Simulation summary

rhombohedral MgIn2N2 (R-3m, no. 166) | r²SCAN | bulk modulus: 115 GPa
tetragonal Sc2Mo (P4/nmm, no. 129) | GGA-PBEsol | bulk modulus: 81 GPa
Fe2Co3Ga (P-3m1) | r²SCAN | bulk modulus: 209 GPa
rhombohedral ZrSnO3 (R-3, no. 148) | r²SCAN+rVV10 | bulk modulus: 40 GPa
orthorhombic ErFeIr (Imma, no. 74) | r²SCAN | bulk modulus: 158 GPa
orthorhombic MgIr2 (Cmcm, no. 63) | r²SCAN+rVV10 | bulk modulus: 226 GPa
monoclinic CeS2Br2 (C2/m, no. 12) | r²SCAN+rVV10 | bulk modulus: 15 GPa
orthorhombic Ag2SiO3 (Cmc21, no. 36) | r²SCAN | bulk modulus: 84 GPa